HfF$_{4}$(ads) on bare α-phase MoO$_{3}$(010), non-dissociative adsorption, θ = 0.77 nm⁻²; r²SCAN+rVV10; q$_{ads}$ (Bader, net): -0.03 e; shift in the local vacuum level above the surface upon adsorption: 0.60 eV
m-Hf$_{0.5}$Zr$_{0.5}$O$_{2}$ (011) slab in vacuum (P21/c, 8 cation layers), Hf/Zr/Hf/Zr plane sequence, 1 substitutional NH on O sites per side per 38 Å² cell; r²SCAN+rVV10 (remark: not checked against measurements); longitudinal surface stress along the 5.11 Å edge of the surface cell (negative if compressive): -0.95 N/m; surface stress perpendicular to the 5.11 Å cell edge (tensile positive): 2.43 N/m; absolute off-diagonal component of the surface stress tensor, with one axis along the 5.11 Å cell edge: 0.79 N/m
loss of one Cl atom from adsorbed Al(C$_{2}$H$_{5}$)$_{3}$Cl to the Al/Ni-terminated NiAl(110) surface, leaving Al(C$_{2}$H$_{5}$)$_{3}$* and Cl*; rev-vdW-DF2 (remark: this method puts whole depositions too far uphill); reaction energy for separately adsorbed reactants and products: -0.17 eV
In-Ga-Zn oxide (amorphous, 1:3:6 metal atomic ratio), Ga atom (neighbours O at 1.83, 1.88 and 1.94 Å; H at 1.57 Å; nearest metal Zn at 3.04 Å; 1.57 Å from the defect) at an O vacancy holding one H (charge -1; as H on metal; the missing O was bonded to 1 Ga and 3 Zn; nearest metals Zn at 1.4 Å, Zn at 1.4 Å, Zn at 1.6 Å, Zn at 3.4 Å and Zn at 3.4 Å); r²SCAN (remark: such values missed their lab check; a learned potential made the glass; metals trap two of the electrons, and in HSE06 such forms are almost never as stable as charge +1); quadrupole interaction constant C_Q of the ⁷¹Ga nucleus: 23.9 MHz; η$_{Q}$: 0.64
Al (Fm$\bar{3}$m), pair of substitutional silicon (replacing aluminum) and interstitial hydrogen atoms, 2.25 Å pair in a 108-site cell, 4 host atoms common to both first shells, H–Al coordination number 5; r²SCAN; nearest H–Al separation: 1.90 Å
argon–zinc neutral-atom pair in isolation, lowest electronic state found, relative to the separated-atom limit; scalar-relativistic MP2 (remark: not checked against measurements); pair interaction energy at an interatomic distance of 3 Å: 0.113 eV; pair interaction energy at an interatomic distance of 3.25 Å: 0.034 eV; pair interaction energy at an interatomic distance of 3.5 Å: -0.001 eV
gaseous AlH(OEt), name: ethoxohydridoaluminium; B2GP-PLYP-D3(BJ)//ωB97X-D3(BJ) (remark: not checked against measurements); IP_vert: 7.61 eV; ionization energy (adiabatic): 6.69 eV; EA_v: 0.66 eV; adiabatic EA: 1.04 eV; anion vertical electron detachment energy (VEDE): 1.40 eV
amorphous InGaZnO4, O atom (neighbours Ga at 1.89 Å (which has 4 O), Zn at 1.99 Å (4 O), Zn at 2.12 Å (4 O), In at 2.25 Å (4 O); 5.79 Å from the defect) at an O vacancy holding one H (charge 0; as H on metal; the missing O was bonded to 2 In and 1 Ga; nearest metals Ga at 2.1 Å, Ga at 2.3 Å, In at 2.5 Å, In at 2.7 Å and In at 3.4 Å); r²SCAN (remark: a learned potential made the glass; it may ionize in a larger cell; this form is never the stable one in HSE06); l = 0 component of the spin population in the atom's PAW augmentation sphere: 0.016 electrons; p spin population ρ$_{p}$ inside the atom's PAW sphere: 0.054 electrons
interstitial O in non-crystalline In-Zn oxide of metal ratio In:Zn = 1:2, at a site where it rests at charge 0 as a peroxide ion, with O bonded to Zn at 2.04 Å, Zn at 2.05 Å, Zn at 2.11 Å, and O bonded to Zn at 2.01 Å, Zn at 2.02 Å, Fermi level at the conduction band minimum, against ½O2; DD-PBE0 (remark: a learned potential made the glass; not checked against measurements, and a related check on crystals missed; a single hole may be bound too weakly; one site in one model); defect formation energy E^f[X^q] for q = -1: 0.24 eV
polar orthorhombic (Pca21) Hf0.5Zr0.5O2 with N on 1.56% of the anion sites and F on 1.56% of the anion sites, fully relaxed, single Hf$_{16}$Zr$_{16}$O$_{62}$NF SQS; HSE06 (remark: not checked against measurements); mean optical dielectric constant: 4.57
aqueous [HfCl(OH)4(H2O)]⁻, octahedral, singlet; B3LYP-D4/C-PCM with no outer waters; max. harmonic vib. freq.: 3845 cm⁻¹
gaseous BH3(OH2), name: aquatrihydridoboron; PBE0-D3(BJ)//ωB97X-D3(BJ) (remark: not checked against measurements; the ion is at best metastable); E(neutral) − E(anion) at the optimised anion geometry (weakly bound fragments): 0.72 eV
In$_{2}$O$_{3}$ (Ia-3) doped on In sites at an atomic ratio Ta/(Ta + In) = 6.25% (1.9×10²¹ cm⁻³), r2SCAN cell dimensions of the dopant-free crystal, periodic neutral dopants on 6-coordinate sites with O ligands, local point group 2, spin-orbit effects excluded; LAK on r²SCAN geometries (remark: not checked against measurements; another form is close in energy, and other methods may prefer it; its carriers just fill a band of the ordered array, and might be free in a random alloy); doping-induced shift of the lowest sublevel of the split valence band edge: -0.217 eV; weight of the lowest split VBM level in the spectral function: 51 %; energy of the second-lowest VBM-derived level in the doped crystal relative to the undoped VBM: -0.096 eV; VBM spectral weight (second split component from the bottom): 27 %
amorphous In-Ga-Zn oxide (In:Ga:Zn = 2:1:3), In atom (neighbours O at 2.07, 2.16, 2.26, 2.29 and 2.60 Å; nearest metal Zn at 2.97 Å; 1.76 Å from the defect) with the most spin in its sphere at an O vacancy (charge +1; the missing O was bonded to 2 In and 2 Zn; nearest metals In at 1.8 Å, Zn at 1.8 Å, Zn at 2.4 Å, In at 2.4 Å and Zn at 3.7 Å); r²SCAN (remark: not checked against measurements; a learned potential made the glass; it may ionize in a larger cell; this method's Ga and In couplings were 30 to 70% too small in two measured radicals; the isotropic part lacks core polarization; this form is never the stable one in HSE06); isotropic hyperfine constant A$_{iso}$ of ¹¹⁵In: 3213 MHz; principal hyperfine parameter A$_{ii}$ of ¹¹⁵In (smallest in magnitude): 3134 MHz; second-strongest principal hyperfine coupling to the indium-115 nucleus: 3136 MHz; principal ¹¹⁵In hyperfine coupling constant of greatest magnitude: 3370 MHz
single gas-phase pair of neutral Be atoms, lowest electronic state found, head-on collision, vs. center-of-mass energy; scalar-relativistic Hartree-Fock (remark: not checked against measurements); r$_{min}$ at 1 eV: 1.689 Å; r$_{min}$ at 3 eV: 1.458 Å; r$_{min}$ at 10 eV: 1.068 Å; r$_{min}$ at 30 eV: 0.696 Å; r$_{min}$ at 100 eV: 0.4311 Å; r$_{min}$ at 300 eV: 0.2635 Å
technetium–lanthanum neutral-atom pair in isolation, lowest electronic state found, head-on collision, vs. center-of-mass energy; scalar-relativistic CCSD(T) (remark: not checked against measurements); r$_{min}$ at 1 eV: 1.759 Å; r$_{min}$ at 3 eV: 1.706 Å; r$_{min}$ at 10 eV: 1.593 Å; r$_{min}$ at 30 eV: 1.426 Å; r$_{min}$ at 100 eV: 1.196 Å; r$_{min}$ at 300 eV: 0.968 Å
perovskite CaTiO3 with 1 Sn for Ti in 8 formula units, stress-free; r²SCAN+rVV10 (remark: not checked against measurements); energy measured from the phase-separated perovskites 0.875 CaTiO$_{3}$ + 0.125 CaSnO$_{3}$: 22.8 meV per formula unit
HCl-dosed m-ZrO$_{2}$($\bar{1}$11), initially clean, at an uptake of 6.8 HCl nm⁻², 1.33 nm^2 surface supercell; r²SCAN+rVV10 (remark: a rebuilt layer, which a real surface needn't reach); highest occupied state of the slab relative to the vacuum level: -8.10 eV; conduction band edge position of the slab vs. vacuum: -4.54 eV
tetragonal PbTiO3 (P4mm), Ta on Ti's site; HSE06 (remark: spin-orbit coupling matters here, and is left out; less sure for a partly filled d or f shell; the host's gap is unsure; this method missed its lab check); (+/0) donor level above the valence band: 2.76 eV; (+/0) donor level below the conduction band: 0.39 eV
the gas-phase dissociation Ir(C5Me5)(C2H4) → Ir(C2H4) + C5Me5; B2GP-PLYP-D3(BJ)//ωB97X-D3(BJ) (remark: not checked against measurements); bond dissociation energy at 0 K: 4.40 eV
Si$_{0.5}$Ge$_{0.5}$(100) with every Si–Ge dimer saturated by OH (on Si) and H (on Ge), adjacent dimers in a row oppositely oriented, O atom (bonded to 2 Si of the surface; accepting an H bond from O) of reacted H2O2 (split into O (on Si), OH (on Si) and H2O (with OH from the slab, with no bond to the surface)), surface coverage 0.82 nm⁻²; r²SCAN ΔSCF on r²SCAN+rVV10 geometries (remark: one random arrangement of the alloy; other products may be lower); O 1s binding energy (referenced to the vacuum level of the adsorbate-free surface, calibrated to one measured line): 535.85 eV
O$_{2}$ interstitial in amorphous Ga-Zn oxide with a cation ratio of Ga:Zn = 5:1, site beside a cavity, triplet O$_{2}$ when q = 0, no metal–O bond at either end; HISS (remark: a learned potential made the glass; not checked against measurements, and a related check on crystals missed; one site in one model); (0/2-) transition level below the conduction band: 1.48 eV; (0/-) acceptor level below the conduction band: 1.69 eV; (-/2-) double acceptor level below the conduction band: 1.26 eV
S on the Ru site at the Σ3 (112)[1$\bar{1}$0] symmetric tilt grain boundary of CsCl-type RuAl, solute coverage 4.59 atoms/nm²; LAK + Landauer transport (remark: the same calculation in r2SCAN missed its lab check on pure metals' clean boundaries; the solute changed the boundary's structure; may not be converged); impurity-induced excess boundary resistance (resistance × area): 1.58 fΩ m²; specific resistance (resistance × area): 2.27 fΩ m²; mean probability of electron backscattering at the interface: 75.6 %; G/A (Landauer): 0.3327 ×10¹⁵ S/m²
gas-phase reaction Mo(NtBu)2I2 → Mo(NtBu)2I + I; a collision-limit estimate on r²SCAN-D4//PBE0-D3(BJ) (remark: not checked against measurements); log₁₀ of the upper-bound high-pressure-limit rate coefficient in s⁻¹ at 200 °C: -14.7; log₁₀ of the upper-bound high-pressure-limit rate coefficient in s⁻¹ at 300 °C: -9.0; log₁₀ of the upper-bound high-pressure-limit rate coefficient in s⁻¹ at 400 °C: -5.1
the D022 Al3Nb(112) / 2.4 O atoms per nm² / D022 Al3Nb(112) junction, listed from the bottom up, close-packed rows parallel, the two leads aligned; RPBE (remark: the same calculation in r2SCAN missed its lab check; an idealized interface); work of separation for the easiest cleavage plane: 2.22 J/m²
Si (Fd$\bar{3}$m), ordered alloy with gallium at a site fraction x = 1/16 on the silicon sublattice, electrically neutral F$\bar{4}$3m cell of Si$_{15}$Ga, tensile test along [111], fully relaxed apart from the imposed strain; RPBE (remark: not checked against measurements; earlier instabilities weren't tested); ideal strength in tension (first peak of the true stress vs. strain curve): 17.6 GPa; engineering tensile strain at peak stress: 18.6 %; relative change in ideal tensile strength (ITS) compared with the undoped material: -4.2 %
Os2Al3 (I4/mmm), jump of one host Os atom into a neighboring Os vacancy, 3.11 Å jump with fractional vector 0, -1, 0; r²SCAN + a wind-force scattering model (remark: this method missed its lab check; its sign is often wrong in transition metals); electromigration wind-force coefficient K, Z*$_{wind}$ × ρ, with j parallel to the jump vector (negative = force in the direction of electron flow): -518 uOhm cm
Al adatom on the Al/Rh-terminated (110) surface of CsCl-type RhAl, bulk-truncated surface; r²SCAN (remark: not checked against measurements; uses lower magnetic states in which it wasn't relaxed); Vineyard attempt frequency across [001]: 6.2 THz; absolute value of the imaginary vibrational frequency at the transition state, across [001]: 1.3 THz
Cu (Fm-3m), free-standing 0.88 nm thick (110) film, 7 atomic layers, 300 K, current along [1-10]; PBEsol on rescaled r²SCAN geometries (remark: not checked against measurements); width-normalised Sharvin conductance G$_{Sh}$/W: 14.0 G₀/nm; specific ballistic conductance G$_{b}$/A: 1.23 ×10¹⁵ S/m²; ballistic conductance per unit area relative to bulk: 1.04; electrical conductivity normalized to the bulk value for the same constant relaxation time: 1.01
loss of one H atom from adsorbed COH to the Co/Si-terminated CoSi$_{2}$(110) surface, leaving CO* and H*; RPBE//rev-vdW-DF2 (remark: not checked against measurements); reaction energy for separately adsorbed reactants and products: -1.36 eV
Ir2Si-terminated MnP-type IrSi(101) / 2.4 O atoms per nm² / Ir2Si-terminated MnP-type IrSi(101) junction, bottom-up layer sequence, 0° between close-packed rows, leads aligned with one another; r²SCAN (remark: an idealized interface); net charge per unit area of the O from Bader analysis: -3.8 e/nm²
aluminum-doped HfO$_{2}$ in the polar Pca2_1 phase, Al on 6.25% of cation sites with compensating V_O on 1.56% of O sites, (001) thin film, in-plane biaxial strain -1%, one Hf$_{30}$Al$_{2}$O$_{63}$ quasirandom supercell, homogeneous ferroelectric switching along the polar/spacer layer-exchange path; r²SCAN (remark: not checked against measurements); relative energy of the reversed state (initial state = 0, dopants not redistributed): 25.7 meV per formula unit; P$_{s}$ = ΔP/2 along the c axis: 46.2 μC/cm²